Computed values

1. hydroxylated (-111) face of monoclinic-phase HfO2 bearing 2.3 terminal and 2.3 bridging OH groups per square nanometer, W atom (in C8H19N2OW; bonded to 2 N and O, and to 2 O of the surface) of the adsorbed product of the step O-W(NtBu)2(NMe2)* + H2O → O-W(NtBu)2(OH)* + HNMe2 (earlier: W(NtBu)2(NMe2)2 binds at O-H and loses NMe2 as HNMe2), coverage 0.76 per nm²: r2SCAN+rVV10 (remark: the product may have lower forms) d_min(W–N) 1.75 Å, length of the longest tungsten–nitrogen bond 1.88 Å, tungsten–oxygen bond length 2.00 Å, length of the shortest bond from tungsten to surface oxygen 1.85 Å, length of the longest bond from tungsten to surface oxygen 2.12 Å, vertical distance above the highest heavy atom of the adsorbate-free surface 0.7 Å